Rh2Pt [Pnma] was studied in r²SCAN, where its density of states within about 0.4 eV of the Fermi level equals 1.499 states/eV per atom.
Within r²SCAN, Ni6In2N [#123] is found to have a density of states within about 0.4 eV of the Fermi level of 0.717 states/eV per atom.